Calculated properties

silver phosphate (R3c, #161) by r²SCAN → unit-cell edge length a 8.503 Å, c lattice constant 10.46 Å, density 6.366 g/cm^3, mean nearest-neighbour (NN) spacing 1.807 Å, mean P–neighbor distance (4 nearest neighbors) 1.549 Å; vs expt.: Ag3PO4 (P-43n): density 6.37 g/cm³
BaRh₂Zn₂ (I4/mmm, #139) by GGA-PBEsol → E_form -0.22 eV/atom
Ag2GeS2Se (Cmc21), (100) surface, 5.9 Å film by r²SCAN → ionisation energy 5.87 eV
SrAu2ZnGa (I-4m2) by HSE (remark: doubtful: it includes the strain energy of another functional's geometry) → E_form -0.54 eV/atom
Ti₁₀Si₇ (P3̄1m, #162), V_Ti[0] (site 2 of 3), Si-rich case, periodic cell with 34 atoms by GGA-PBEsol → E_form 1.86 eV
ScZrRuIr (F4̄3m, #216), (110) facet, 6.8 Å thin film by r²SCAN → mean nearest-neighbour (NN) spacing 2.734 Å, film thickness (nucleus to nucleus) 4.786 Å, minimum interatomic distance 2.677 Å
HfTi₆SiC₄ (P6̄m2, #187), V_Ti[0] (site 3 of 3), simulation box of 48 atoms by r²SCAN → avg. 1NN radial relaxation around the defect (+ outward, − inward) 0.096 Å, displacement d_max of the most displaced host atom 0.115 Å
Rb₂MgHF₃ (Immm, #71), (100) facet, 10.1 Å thin film by SevenNet-0 (machine-learned potential) → surface energy γ 0.34 J m-2